Computed values

β-pyrochlore CsOs2O6, (001) biaxial strain, ε = -1.5% / PBE / density of states within about 0.4 eV of the Fermi level 0.613 states/eV per atom / energy relative to the unstrained cell 5.534 meV/atom / mean in-plane stress, positive in tension -4.075 GPa